First-principles data

Formula, Symmetry, Case, Method, "avg. 1NN radial relaxation around the defect (+ outward, − inward) [Å]", Displacement d_max of the most displaced host atom [Å]
WVN₂, "P6₃/mmc, no. 194", "point defect Vac_N⁰, 32-atom supercell", PBE, 0.027, 0.075
2H-silicon carbide, "P6₃mc, no. 186", "point defect C_Si⁰, 36-atom supercell", PBE, -0.208, 0.209
SrSiN₂, "P2₁/c, no. 14", "point defect V_Sr⁰, 32-atom supercell", PBEsol, 0.120, 0.333
chalcopyrite copper indium diselenide, -, "point defect Cu_In⁰, 32-atom supercell", PBEsol, -0.200, 0.206
Hf₂TiN₃, "P3̄m1, no. 164", "point defect V_N⁰ (next to 3 Hf and 3 Ti), 24-atom supercell", PBEsol, 0.052, 0.083
Rb4GeS4, P-43m, "neutral Ge vacancy, 36-atom cell", PBEsol, 0.765, 0.765
1T-titanium disulfide, "P3̄m1, no. 164", "point defect V_S⁰, 27-atom supercell", r²SCAN+D3(BJ), 0.313, 0.313
GaAlS₃, "P1̄, no. 2", "point defect V_S⁰ (next to 1 Al and 2 Ga), 30-atom supercell", PBE, -0.155, 0.516
In₂NP, "R3m, no. 160", "point defect V_In⁰ (next to 3 N and 1 P), 28-atom supercell", PBE, 0.307, 0.510
Ga3Al2AsSb4, Imm2, "neutral Sb vacancy (site 1 of 4), 50-atom cell", r²SCAN, -0.167, 0.684
ordered W₀.₅Mo₀.₅N, "P6₃/mmc, no. 194", "point defect V_W⁰, 32-atom supercell", r²SCAN, 0.038, 0.212
GeBiTe₂, "R3̄m, no. 166", "point defect V_Bi⁰, 28-atom supercell", PBEsol, -0.073, 0.209